Computed values

crystal, system, theory, result
pristine Al(111) after an uptake of 10.9 O atoms nm⁻², "recoil ejection of O from the surface, O atom 0.02 Å below the topmost atom, with 3 O-Al bonds to the surface, 10.81 eV recoil along the outward surface normal, 0.83 nm² cell, 0 K, single trajectory", r²SCAN molecular dynamics, surface-normal KE of O (t = 57.97 fs) 1.11 eV; surface-normal KE of O (t = 73.2 fs) 0.88 eV
"initially bare cubic TaN(100), then modified (N replaced by O: 5.2 per nm²)", "recoil ejection of O from the surface, outermost O atom with 2 O-Ta bonds to the surface, 9.127 eV recoil along the outward surface normal, 0.77 nm² cell, 0 K, single trajectory", r²SCAN molecular dynamics, surface-normal KE of O (t = 5.32 fs) 7.17 eV; surface-normal KE of O (t = 11.77 fs) 4.14 eV; surface-normal KE of O (t = 20.36 fs) 2.32 eV; surface-normal KE of O (t = 29.19 fs) 1.58 eV; surface-normal KE of O (t = 43.96 fs) 1.02 eV; surface-normal KE of O (t = 58.46 fs) 0.79 eV